Simulation summary

Calculations on bismuthyl nitrate (BiO(NO₃)) (space group Aem2, No. 39) with r²SCAN+rVV10 yield a shear modulus of 22 GPa and a Young's modulus of 57 GPa.

With r²SCAN+rVV10, we obtain for Cs₃O(PF₆) (space group P4/mbm, No. 127) a shear modulus of 12 GPa and a Young's modulus of 31 GPa.

Calculations on KGdCu₂O₄ (space group P4/mmm, No. 123) with r²SCAN+U+rVV10 yield a shear modulus of 62 GPa and a Young's modulus of 155 GPa.

With r²SCAN, we obtain for Zr20Pd3Ge9 (space group P63/mcm) a shear modulus of 60 GPa and a Young's modulus of 155 GPa.

Calculations on Ta₃AlC₂ MAX phase with r²SCAN+rVV10 yield a shear modulus of 173 GPa and a Young's modulus of 420 GPa.

Calculations on Zr₃Re₁₀N₂₀ (space group Pmma, No. 51) with r²SCAN yield a shear modulus of 135 GPa and a Young's modulus of 340 GPa.

With r²SCAN+rVV10, we obtain for K₂Ag(HF₂)I₂ (space group C222₁, No. 20) a shear modulus of 9 GPa and a Young's modulus of 23 GPa.

With r²SCAN, we obtain for CsLiCa2Tc2O10 (space group P4/nmm) a shear modulus of 14 GPa and a Young's modulus of 37 GPa.